Si dangling bond back-bonded to three O atoms near the interface of SiO2 on Si0.75Ge0.25(001) strained to Si, 3.6 Å into the amorphous SiO2 from interface 2, total charge 0, reaction: Si-Cl + H2O → Si-OH + HCl by HISS (remark: one path at one site in one model; the reactants have a lower arrangement; not checked against measurements) -> IS energy vs. isolated neutral passivated site + H2O(g) 0.02 eV
C₃≡Si• centre near the nitrided SiO2/4H-SiC interfaces on the polar faces, 0.7 Å into the 4H-SiC from interface 1, the Si face, (0001), of 4H-SiC against nitrided SiO2, total charge 0, reaction: Si-H + H2O → Si-OH + H2 by HSE06 (remark: one path at one site in one model; not checked against measurements) -> IS energy vs. isolated neutral passivated site + H2O(g) 0.52 eV, energy of the activated complex (ref. charge-neutral passivated site alone and free H2O) 1.81 eV, final-state energy minus the summed energies of the separate neutral passivated site and gas-phase H2O molecule -0.71 eV